First-principles data

Within mBEEF, YTi2Al4 in I4/mmm, No. 139 is found to have a density of states within about 0.2 eV of the Fermi level of 0.844 states/eV per atom.

BaInAl in I4/mmm was studied in PBEsol, where its density of states within about 0.2 eV of the Fermi level equals 0.556 states/eV per atom, its shear modulus (Hill average) equals 19.85 GPa, its Young's modulus (Hill average) equals 48.37 GPa, its elastic constant C11 equals 53.11 GPa, its elastic constant C12 equals 23.57 GPa and its elastic constant C13 equals 13.25 GPa.

Within WC, SrPd2In in P6_3/mmc, No. 194 (+1% [11-20] uniaxial strain) is found to have a density of states within about 0.2 eV of the Fermi level of 0.487 states/eV per atom.

MnP-type NiSi was studied in HSE12, where its density of states within about 0.2 eV of the Fermi level equals 0.184 states/eV per atom.

Within HSE12+SOC, In4NAs3 in Amm2, No. 38 is found to have a density of states within about 0.2 eV of the Fermi level of 0.056 states/eV per atom.

TiNbW2N4 in Pmm2 was studied in rSCAN, where its density of states within about 0.2 eV of the Fermi level equals 0.303 states/eV per atom.

Ir3Ge in I4/mcm (on the lattice of Ir3Si) was studied in r2SCAN, where its density of states within about 0.2 eV of the Fermi level equals 0.529 states/eV per atom.

Ga2Se2Te in R3m, No. 160 was studied in rVV10, where its density of states within about 0.2 eV of the Fermi level equals 0.343 states/eV per atom.

Within HISS, HfAu2Zn in Fm-3m, No. 225 is found to have a density of states within about 0.2 eV of the Fermi level of 0.337 states/eV per atom and a mean Fermi velocity of 8.869 10⁵ m/s.

TiIrRuGe in I-4m2, No. 119 (keeping the TiIrCoGe lattice) was studied in PBEsol, where its density of states within about 0.2 eV of the Fermi level equals 0.419 states/eV per atom and its mean Fermi velocity equals 5.793 10⁵ m/s.

TaRu3In2 in P4/mmm, No. 123 was studied in LDA, where its density of states within about 0.2 eV of the Fermi level equals 0.425 states/eV per atom.

Within PBEsol+SOC, CoPt4Ni in P4/mmm, No. 123 (+2.25% [100] uniaxial strain) is found to have a density of states within about 0.2 eV of the Fermi level of 1.333 states/eV per atom, a largest spin moment on one atom of 1.904 μB and a largest orbital moment on one atom, in size of 0.054 μB.

Sr2CuSi in R3m, No. 160 (keeping the Sr2CuGa lattice) was studied in LDA, where its density of states within about 0.2 eV of the Fermi level equals 0.858 states/eV per atom and its largest spin moment on one atom equals 0.000 μB.

NbMo2Ir in Ama2, No. 40 was studied in r2SCAN, where its density of states within about 0.2 eV of the Fermi level equals 0.988 states/eV per atom.

LuScSe2 in R3m was studied in r2SCAN+SOC, where its density of states within about 0.2 eV of the Fermi level equals 0.320 states/eV per atom and its mean Fermi velocity equals 3.060 10⁵ m/s.

TaZrCrMo3 in R3m (on the lattice of HfZrCrMo3) was studied in HISS (remark: doubtful: the average over energy may be far from the value at the Fermi level itself, and can even change the other way), where its density of states within about 0.2 eV of the Fermi level equals 0.381 states/eV per atom.

Within rVV10, HfAuCl6 in P-1, No. 2 is found to have a density of states within about 0.2 eV of the Fermi level of 0.602 states/eV per atom, a shear modulus (Hill average) of 11.87 GPa, a Young's modulus (Hill average) of 30.96 GPa and a Poisson's ratio (Hill average) of 0.304.

Within OFR2, Ti2Co in I4/mmm, No. 139 is found to have a density of states within about 0.2 eV of the Fermi level of 0.805 states/eV per atom, a mean Fermi velocity of 3.227 10⁵ m/s, a spin polarisation near the Fermi level of -1.44 % and a largest spin moment on one atom of 0.792 μB.

V2CGe in R3m, No. 160 was studied in PBEsol, where its density of states within about 0.2 eV of the Fermi level equals 0.660 states/eV per atom, its mean Fermi velocity equals 3.167 10⁵ m/s, its shear modulus (Hill average) equals 116.6 GPa, its Young's modulus (Hill average) equals 293.6 GPa, its Drude plasma energy (mean over directions) equals 4.302 eV and its Drude plasma energy (in the basal plane) equals 4.667 eV.

Mo2AlC in R-3m was studied in r2SCAN, where its density of states within about 0.2 eV of the Fermi level equals 1.042 states/eV per atom and its mean Fermi velocity equals 3.092 10⁵ m/s.

V2Ru in P-3m1 was studied in LDA, where its density of states within about 0.2 eV of the Fermi level equals 0.580 states/eV per atom.

Within PBEsol+SOC, HfZr3N4 in Pm-3m is found to have a density of states within about 0.2 eV of the Fermi level of 0.328 states/eV per atom.

Within PBEsol, A15 Ta3Sn (-3.6% (001) biaxial strain, out-of-plane dimension fixed) is found to have a density of states within about 0.2 eV of the Fermi level of 1.072 states/eV per atom, an energy relative to the unstrained cell of 70.57 meV/atom and a mean in-plane stress, positive in tension of -19.36 GPa.

Within r2SCAN, LaPd2Ga in R-3m, No. 166 is found to have a density of states within about 0.2 eV of the Fermi level of 0.549 states/eV per atom and a mean Fermi velocity of 5.542 10⁵ m/s.

WMoRhAg in Pmmm was studied in LDA, where its density of states within about 0.2 eV of the Fermi level equals 0.903 states/eV per atom and its mean Fermi velocity equals 3.589 10⁵ m/s.

Within r2SCAN, NiPdAg4 in Pmmm, No. 47 is found to have a density of states within about 0.2 eV of the Fermi level of 0.461 states/eV per atom.

Within PBEsol, AuAsTe4 in C2/m, No. 12 (pressurized to 3 GPa) is found to have a density of states within about 0.2 eV of the Fermi level of 0.454 states/eV per atom.

Within rev-vdW-DF2, NiGaSn in F-43m, No. 216 is found to have a density of states within about 0.2 eV of the Fermi level of 0.380 states/eV per atom and a mean Fermi velocity of 8.795 10⁵ m/s.

Pd5Ag2Cu in I4/mmm, No. 139 was studied in r2SCAN+SOC (remark: doubtful), where its density of states within about 0.2 eV of the Fermi level equals 0.661 states/eV per atom.

Within LDA, AgErTe2 in R-3m, No. 166 is found to have a density of states within about 0.2 eV of the Fermi level of 4.482 states/eV per atom, a mean Fermi velocity of 0.428 10⁵ m/s, a spin polarisation near the Fermi level of -90.51 % and a largest spin moment on one atom of 2.479 μB.

HfSeTe in P3m1, No. 156 (pressurized to 1.5 GPa) was studied in r2SCAN+rVV10, where its density of states within about 0.2 eV of the Fermi level equals 0.117 states/eV per atom.

Within PBEsol, Ti2Rh2Co3Ni in Fmmm (+2.4% uniaxial strain along [001]) is found to have a density of states within about 0.2 eV of the Fermi level of 1.157 states/eV per atom, an energy relative to the unstrained cell of 5.054 meV/atom and a uniaxial stress, positive in tension of 5.464 GPa.